crystal & case & theory & remark & nonlocal correlation contribution to the adsorption energy (dispersion) [eV] & zero-point energy change upon adsorption (ΔZPE) [eV] & maximum adsorbate vibrational wavenumber (harmonic approximation) [cm^-1] \\
\hline
WCl$_5$ on the unhydroxylated, clean rutile SnO$_2$(110) slab & adsorbed as the whole molecule, 0.78 per square nanometre & r²SCAN+rVV10 & the gap nearly closes, so it's sensitive to the cell and method; at best metastable, as a reacted form is lower in r2SCAN+rVV10 & -0.62 & 0.04 & 395 \\